Calculated properties

## bare Mo(110) surface, bis(acetylacetonato)dioxomolybdenum adsorbed, cell footprint 1.54 nm²
r2SCAN+rVV10 results
remark: the adsorbed molecule has a nearly broken bond
shortest adsorbate–surface O–Mo distance (O of the adsorbate, Mo of the surface): 2.00 Å
minimum adsorbate–surface Mo–Mo distance: 2.85 Å
shortest adsorbate–surface C–Mo distance (C of the adsorbate, Mo of the surface): 2.25 Å
maximum Mo-O bond elongation upon adsorption: 22 %
net Bader charge on the adsorbed molecule: -2.66 e